Simulation summary

Task: estimate the DFT (r2SCAN) result for C on N's site next to Ge on Si's site in β-Si3N4 [P63/m] (charge +1, on the N site with 3 Si at 1.73 Å).
Answer: N Bader charge (one atom, 3.7 Å from the defect center) -2.34 e, N Bader charge (one atom, 4.3 Å from the defect center) -2.32 e, N Bader charge (one atom, 4.8 Å from the defect center) -2.33 e and N Bader charge (one atom, 5.0 Å from the defect center) -2.33 e

Task: estimate the r2SCAN molecular dynamics result for the recoil ejection of Br from the surface of clean Si(100)-p(2×2) buckled-dimer surface after addition of 3.4 HBr per nm² (outermost Br atom with 1 Br-Si bond to the surface, 5.01 eV recoil along the outward surface normal, 1.18 nm² cell, 0 K, single trajectory).
Answer: ΔE$_{pot}$ at 16.19 fs 0.78 eV, ΔE$_{pot}$ at 33.79 fs 1.74 eV, ΔE$_{pot}$ at 53.59 fs 2.69 eV, ΔE$_{pot}$ at 77.79 fs 3.49 eV and ΔE$_{pot}$ at 110.79 fs 3.88 eV

Task: estimate the transition-state theory on optB88-vdW//r2SCAN+rVV10 result for the reaction Mo(NMe2)4 → C8H23MoN4* + H* (by C-H scission; Mo(NMe2)4 = tetrakis(dimethylamido)molybdenum) at a full inhibitor layer of (dimethylamino)trimethylsilane (bound by SiMe3(NMe2) → SiC5H14N* + ½ H2; 2.0 per nm²) on clean tungsten (110) surface (1.48 nm² slab cell, gas phase at 10 Pa) (remark: not checked against measurements; a product has no bond to the surface, and might desorb; an unconfirmed saddle; with estimated vibrations).
Answer: log10 of the net rate per site in s⁻¹ at 150 °C, ignoring competing reactions -15.5, log10 of the net rate per site in s⁻¹ at 250 °C, ignoring competing reactions -13.7 and log10 of the net rate per site in s⁻¹ at 350 °C, ignoring competing reactions -12.5

Task: estimate the r2SCAN+rVV10//rev-vdW-DF2 result for H$_{2}$O* + F* → HF* + OH* on Mo(110) predosed to 10.7 F per nm² (periodic surface cell of 1.12 square nanometres) (remark: the same calculation in rev-vdW-DF2 missed its lab check on clean surfaces' barriers; the layer rearranges into a higher form than its reference, and a lower one may exist; the layer has a lower arrangement that the search missed).
Answer: E$_{a}$ relative to separately adsorbed reactants 0.86 eV